First-principles data

Ti3CN2 [Immm] | PET-OMat-S (machine-learned potential) | E_f: -1.5 eV per atom
In4Al3GaSe4Te4, sheet | PBE0@PBE | theoretical electronic band gap: 1.7 eV
BiSb3Te6 [Pm], sheet, 2 layers | PBE+D3(BJ) | ionisation energy: 4.7 eV
TiPtSe2Te2 [Cm] | rev-vdW-DF2 | mean density of states in a window of roughly ±0.2 eV centred on E_F: 0.255 states/eV per atom
ordered Sn0.25Ge0.75(11-20) [P3m1], 10.4 Å film with H-terminated surfaces | DFT-PBE | electron affinity χ: 3.6 eV
Ti2NiSn [Ama2], (100) surface, 4.6 Å film | PW91 (remark: doubtful: it includes the strain energy of another functional's geometry) | surface energy: 1.4 J m⁻²
rock-salt ZrC [Fm-3m], (001) surface, 11.7 Å film | DFT-PBE | work function φ: 4.1 eV [measured: ZrC (Fm-3m): work function = 3.8 eV]
disilicon dinitride oxide(110) [Cmc21], film 18.7 angstroms in thickness | DFT (LDA) | ionisation energy: 7.0 eV
MgCuSe2 [Pmn21], (100) surface, 4.0 Å film | DFT-PBEsol | work function φ: 5.5 eV
BAl3P2As2 [P3m1] | DFT-r2SCAN | a: 3.777 Å | lattice parameter c: 12.60 Å
MoCrSi2(001) [P21], film 14.1 angstroms in thickness | PET-OMat-S (machine-learned potential) | surface energy: 2.1 J m⁻²
BiSbTe3 [Cm], sheet, 2 layers | r²SCAN+D4 | electron affinity χ: 4.3 eV
D022 niobium trialuminide(100), film 3.8 angstroms in thickness | DFT-PBEsol | surface energy: 2.2 J m⁻²
tin telluride [R-3m], biaxially strained by +0.75% in the (0001) plane | DFT-PBEsol | a: 4.481 Å | lattice parameter c: 10.76 Å
ordered CsMgBr1.5I1.5 [P-6m2] | DFT-PBEsol | single-crystal elastic constant C33: 34.82 GPa | single-crystal elastic constant C44: 0.53 GPa | Hill-averaged Poisson ratio: 0.366
Zn3S2Se(100) [Imm2], film 5.7 angstroms in thickness | HSE06@PBE | theoretical electronic band gap: 3.3 eV
YNiSb [F-43m], point defect Ne_{i}[0], 24-site supercell, all Δμ = 0 relative to the elemental phases | PET-OMat-S (machine-learned potential) | defect formation enthalpy ΔH_f: 1.5 eV
ScInGaN3(11-20) [P3m1], film 4.8 angstroms in thickness | RPBE | theoretical electronic band gap: 0.0 eV
tantalum disilicide, (0001)-cut slab, roughly 11 angstroms thick | DFT-PBEsol | mean density of states in a window of roughly ±0.2 eV centred on E_F: 0.733 states/eV per atom
WRuO4(100) [Cmmm], film 10.1 angstroms in thickness | RPBE | mean density of states in a window of roughly ±0.2 eV centred on E_F: 0.614 states/eV per atom
CeAgSb2(100) [P4/nmm], film 4.4 angstroms in thickness | DFT-PBEsol | mean density of states in a window of roughly ±0.2 eV centred on E_F: 1.888 states/eV per atom | largest local spin magnetic moment μ_spin: 0.834 μB
TaNbC2 [Pmma], Sn substituting for Nb, 1 in 8 | r²SCAN+SOC | mean density of states in a window of roughly ±0.4 eV centred on E_F: 0.342 states/eV per atom
PtPd3Ni2Si3 [Amm2] | DFT-r2SCAN | volume per atom: 13 Å³ per atom
BaPtSi3 [I4mm] | revPBE | mean density of states in a window of roughly ±0.4 eV centred on E_F: 0.323 states/eV per atom
HfCo2 [Fd-3m], point defect Fe_{Co}, substituted fraction x = 1/16 | DFT-PBEsol | ΔE_sub: 0.1 eV
Cu3TaSe3S [R3m] | DFT-r2SCAN | E_f: -0.6 eV per atom
GaAlAsBi [R3m], (11-20) surface, 8.6 Å film | DFT-PBE | ionisation energy: 4.5 eV
KO3Br(11-20) [R3m], film 11.8 angstroms in thickness | PBEsol+D3 (remark: doubtful: it includes the strain energy of another functional's geometry) | surface energy: 0.4 J m⁻²
ordered AlP0.4As0.6(100) [I-4m2], film 5.9 angstroms in thickness | PET-MAD-S 1.6+D3(BJ) (machine-learned potential) | surface energy: 1.1 J m⁻²
CoNi2, (0001)-cut slab, ~12 Å thick ({111} of the parent cubic lattice) | DFT-PBEsol | a: 2.452 Å | nearest-neighbor distance averaged over all atoms: 2.425 Å | z_max − z_min of the atomic positions: 9.924 Å
ordered Cd0.5Zn0.5Se [R3m], point defect In_{Zn}, substituted fraction x = 1/7 | DFT (LDA) | a: 4.144 Å | lattice parameter c: 20.28 Å | doped-site bond distance d_avg, averaged over the 4 nearest neighbours: 2.691 Å | volumetric strain based on volume per atom: 2.927 %
TiSn2S3Se3 [R3], 2D sheet, 1 monolayer | r²SCAN+rVV10 (remark: doubtful) | ionisation energy: 6.3 eV